Simulation summary

Task: estimate the DFT (LDA) result for CdGeI₄ in P2/m.
Answer: V/N 34.2 A^3/atom